Calculated properties

Ag1 Cu1 (P4/mmm, no. 123) | PET-OMAD-S (machine-learned potential) | bulk elastic modulus: 131 GPa
Ca1 F2 (P4/mmm, no. 123) | PBE+D3(BJ) (remark: doubtful: it includes the strain energy of another functional's geometry) | relative energy vs. the Pnma polymorph: 203.4 meV per atom
Cu1 Ru1 Ti1 W1 (P4mm, no. 99), at the lattice parameters of TiWAgCu | DFT (PBEsol) | DOS within ~0.2 eV of E_F: 0.712 states/eV per atom | mean carrier speed at the Fermi energy: 3.201 10⁵ m/s
Al1 Cu1 Nb2 (Pmmm, no. 47), +1% equibiaxial strain in (001) | LAK | DOS within ~0.2 eV of E_F: 0.588 states/eV per atom
Ge4 Ni3 Pd1 (Pm, no. 6), [010] axis strained uniaxially by +1% | optB88-vdW | calculated bandgap: 0.00 eV
B2 Cl8 Mg1 (P-3m1, no. 164) | r2SCAN+D3(BJ) (remark: doubtful: it includes the strain energy of another functional's geometry) | formation energy: -1.23 eV per atom
N3 Nb1 Ta2 (P-6m2, no. 187) | DFT (PBEsol) | DOS within ~0.4 eV of E_F: 0.267 states/eV per atom
I2 Li4 Se2 Sr1 (P4/mmm, no. 123) | PET-OMAD-S (machine-learned potential) | min. optical phonon freq. at Γ (imag. as negative): 22.93 cm-1